ordered HgS0.2Te0.8 (Imm2) was studied in PET-OMAD-S (machine-learned potential), where its formation energy equals -0.13 eV/atom.
Within PET-OMat-S (machine-learned potential), InGa6As4Sb3 (Cm) is found to have a lowest optical phonon at the zone centre (negative if imaginary) of 39.00 cm⁻¹.